Calculated properties

Q: What does DFT (PBEsol) give for a 2D form of WS$_{2}$ (tungsten disulphide) (P6$_{3}$/mmc) (3-layer) (remark: doubtful: it includes the strain energy of another functional's geometry)?
A: The cleavage energy is 0.03 J/m^2.

Task: estimate the rev-vdW-DF2 result for a 2D form of P1 Te2 Ti2 (R$\bar{3}$m) (3-layer).
Answer: cleavage energy 0.39 J/m^2

Q: What does rev-vdW-DF2 give for a 2D form of Bi1 Sb1 Se3 (R3m) (3-layer)?
A: The cleavage energy is 0.37 J/m^2.

Task: estimate the PBE+D3(BJ) result for a sheet of 1T-HfSe2 (P-3m1) (1 layer).
Answer: cleavage energy 0.43 J/m^2